First-principles data

1. orthorhombic nickel arsenic sulfide (#29), (100) slab, 8.4 Å thin film: DFT-r2SCAN mean nearest-neighbour distance 2.286 angstrom, slab thickness between the outermost nuclei 6.972 angstrom, minimum interatomic distance 2.273 angstrom
2. tetragonal Cu3AsSe4 (#121), point defect Na(Cu) (site 2 of 2), site fraction 1/15: BEEF-vdW average DOS within approximately ±0.4 eV of the Fermi level 0.392 states/eV per atom